Computed values

Pt3Hg (Pm-3m)
functional: PBEsol
lowest zone-center optical phonon frequency (negative if imaginary): 101.1 cm^-1

GaLaSrO₄ (No. 107), -1.5% biaxial strain in the (100) plane, other dimensions held
functional: PBEsol
lowest zone-center optical phonon frequency (negative if imaginary): 104.6 cm^-1
average high-frequency dielectric constant: 4.473
experiment: unstrained GaLaSrO4 (tetragonal, I4/mmm): electronic permittivity = 4.02 (along c, infrared reflectance)

ReVNb₂ (No. 10), +2% uniaxial strain along [010], other dimensions held
functional: PBEsol
lowest zone-center optical phonon frequency (negative if imaginary): 149.5 cm^-1

Pb₂SSe (No. 166)
functional: r2SCAN
lowest zone-center optical phonon frequency (negative if imaginary): 35.66 cm^-1

TiO₂-II (No. 60)
functional: MACE-MPA-0 (machine-learned potential)
lowest zone-center optical phonon frequency (negative if imaginary): 110.6 cm^-1

PtK₂Br₄ (No. 123)
functional: PBEsol
lowest zone-center optical phonon frequency (negative if imaginary): 48.60 cm^-1

Al₅Ni₂ (No. 194)
functional: EAM (force field)
remark: doubtful: it relaxed to a cell whose proportions differ from the given one's by over 8%
lowest zone-center optical phonon frequency (negative if imaginary): 25.84 cm^-1

α-Ti
functional: PBEsol
lowest zone-center optical phonon frequency (negative if imaginary): 127.3 cm^-1

MoNbN₂ (No. 164)
functional: PBEsol
lowest zone-center optical phonon frequency (negative if imaginary): 198.4 cm^-1

Pb₃Cd₅Te₈ (No. 8)
functional: PET-OMAD-S (machine-learned potential)
lowest zone-center optical phonon frequency (negative if imaginary): 12.80 cm^-1

Ce2SnSiO8 (I-4m2), +2% biaxial strain in the (110) plane
functional: PBE
lowest zone-center optical phonon frequency (negative if imaginary): 70.25 cm^-1

Ni₃Ta (No. 225)
functional: PET-OMat-S (machine-learned potential)
lowest zone-center optical phonon frequency (negative if imaginary): 155.8 cm^-1

BiSbTe₃ (No. 71)
functional: SevenNet-l3i5 (machine-learned potential)
lowest zone-center optical phonon frequency (negative if imaginary): 11.50 cm^-1

CoCu3AgCd3 (P4mm)
functional: PET-OMat-S (machine-learned potential)
remark: not the ground state
lowest zone-center optical phonon frequency (negative if imaginary): 63.99 cm^-1

Pb₂SnS₃ (No. 71), +4.5% biaxial strain in the (001) plane
functional: PET-MAD-S 1.6 (machine-learned potential)
lowest zone-center optical phonon frequency (negative if imaginary): -136.2 cm^-1

NbTaNa₂O₆ (No. 123)
functional: SevenNet-l3i5 (machine-learned potential)
lowest zone-center optical phonon frequency (negative if imaginary): -152.8 cm^-1

ZB GaAs, -3% biaxial strain in the (001) plane
functional: PBEsol
lowest zone-center optical phonon frequency (negative if imaginary): 271.9 cm^-1

Hf2N2S (P63/mmc), -4.5% biaxial strain in the (0001) plane, other dimensions held
functional: PET-OMat-S (machine-learned potential)
lowest zone-center optical phonon frequency (negative if imaginary): 61.84 cm^-1

NiNa₂O₂ (No. 71)
functional: r2SCAN
lowest zone-center optical phonon frequency (negative if imaginary): 146.7 cm^-1

LiTa3O8 (Pmmn)
functional: SevenNet-l3i5 (machine-learned potential)
lowest zone-center optical phonon frequency (negative if imaginary): -212.3 cm^-1

Co3PtTe4 (P2/m)
functional: MACE-MPA-0 (machine-learned potential)
lowest zone-center optical phonon frequency (negative if imaginary): -48.25 cm^-1

CuTe, ultrathin sheet
functional: PET-OMat-S (machine-learned potential)
lowest zone-center optical phonon frequency (negative if imaginary): 62.48 cm^-1

AlInSc₂O₆ (No. 8)
functional: MACE-MPA-0 (machine-learned potential)
lowest zone-center optical phonon frequency (negative if imaginary): -106.2 cm^-1

Y2ScBiO6 (R3)
functional: SevenNet-0 (machine-learned potential)
lowest zone-center optical phonon frequency (negative if imaginary): 98.33 cm^-1

ZrNb₄C₂N₃ (No. 187)
functional: PET-OMat-S (machine-learned potential)
lowest zone-center optical phonon frequency (negative if imaginary): 79.50 cm^-1

Co₁₂WNb₃ (No. 123)
functional: PET-OMat-S (machine-learned potential)
lowest zone-center optical phonon frequency (negative if imaginary): 128.8 cm^-1

Ge₃Si₃N₈ (No. 5)
functional: PBEsol
lowest zone-center optical phonon frequency (negative if imaginary): 177.8 cm^-1
average high-frequency dielectric constant: 5.237

1T-NiTe₂ (No. 164), +2% biaxial strain in the (0001) plane
functional: r2SCAN+rVV10
lowest zone-center optical phonon frequency (negative if imaginary): 71.99 cm^-1

AlCl3 (C2/m), +1.5% biaxial strain in the (001) plane
functional: PBE+D3(BJ)
lowest zone-center optical phonon frequency (negative if imaginary): 109.2 cm^-1
average high-frequency dielectric constant: 3.065
isotropically averaged refractive index n(λ → ∞): 1.751
experiment: unstrained AlCl3 (C2/m): refractive index = 1.56 (at 589 nm)

BiSbS3, sheet
functional: PBE
lowest zone-center optical phonon frequency (negative if imaginary): 44.41 cm^-1

LuIn3O6 (Cm)
functional: MACE-MPA-0 (machine-learned potential)
lowest zone-center optical phonon frequency (negative if imaginary): 22.00 cm^-1

CdLi₆Cl₈ (No. 225)
functional: SevenNet-0 (machine-learned potential)
lowest zone-center optical phonon frequency (negative if imaginary): 76.87 cm^-1